Computed values

crystal & symmetry & functional & C$_{13}$ [GPa] & C$_{33}$ [GPa] & C$_{44}$ [GPa] & VRH Poisson's ratio \\
\hline
CeOHI & R$\bar{3}$m & HSE06+D3(BJ) & 17.35 & 70.28 & 16.17 & 0.239 \\